Computed values

When AlVC2 [P63mc] is calculated with DFT (PBEsol), the a-axis length is 3.296 Å and the lattice parameter c is 9.841 Å.